Calculated properties

crystal; symmetry; system; theory; remark; result
CaAg3In; I4mm; -; PBEsol; -; lowest optical phonon at the zone centre (negative if imaginary) 78.30 cm⁻¹
TaV2Ru; F-43m; -; PBEsol; -; "elastic constant C44 73.82 GPa; Poisson's ratio (Hill average) 0.330; longitudinal speed of sound in a polycrystal 5.694 km/s; transverse speed of sound in a polycrystal 2.869 km/s; elastic Debye temperature 396.2 K"
Sc2C(11-20) surface; P-3m1; 9.9 Å slab; MACE-MPA-0 (machine-learned potential); -; surface energy 1.51 J/m²
Ga2SeS; P-3m1; nanosheet, 1 monolayer; rev-vdW-DF2; doubtful; ionization potential 6.12 eV